Calculations on AlAg$_3$Mg$_4$ [P4/mmm] with r²SCAN yield a states at the Fermi level of 0.28 per eV per atom.
Calculations on IrLaB [Cmce] with r²SCAN yield a colour CIELAB (L*) of 72, a colour CIELAB (a*) of 0.00, a colour CIELAB (b*) of -2 and a colour CIELAB (C*) of 2.
Calculations on AlTa$_2$B$_6$ [P6/mmm] with r²SCAN yield a mean Bader charge (Ta) of 1.50 e, a mean Bader charge (Al) of 2.42 e and a mean Bader charge (B) of -0.90 e.
Calculations on BaMnO2Se [Cmcm] with r²SCAN yield a nearest neighbours (Mn–O) of 1.87 Å, a nearest neighbours (Mn–Se) of 2.38 Å and a nearest neighbours (Ba–O) of 2.80 Å.
Calculations on Nb2Ge [Pnma] with r²SCAN yield a plasma frequency of 3.25 eV, a rms Fermi velocity of 4.43 ×10⁵ m/s, a resistivity times mean free path of 21.6 ×10⁻¹⁶ Ω m², a lowest plasma frequency of 2.77 eV, a highest plasma frequency of 3.56 eV and a resistivity times mean free path along best axis of 18.2 ×10⁻¹⁶ Ω m².
Calculations on IrCoSrAs$_2$ [I$\bar{4}$m2] with r²SCAN yield an electrons per atom (filled shells, As 4p) of 3.9 and a band centre from the Fermi level (filled shells, As 4p) of -4.40 eV.
Calculations on Sn$_3$Au$_4$AgCa$_2$ [P$\bar{4}$m2] with r²SCAN yield a unscreened plasma energy of free electrons of 4.98 eV, a least unscreened plasma energy over polarisations of 4.50 eV, a lowest plasmon of 10.54 eV, a plasmonic quality −ε1/ε2 at 633 nm of 0.29, a sunlight absorbed by an opaque piece of 37 % and a daylight through a 10 nm film of 27 %.
With r²SCAN, we obtain for V$_2$Cu$_3$Tl$_3$S$_8$ [C2] a hole mass (along b) of 0.76 m_e, a hole mass (at 30° from the normal to the ab plane) of 8.5 m_e and a hole mass (at 10° from [10−1]) of 9.9 m_e.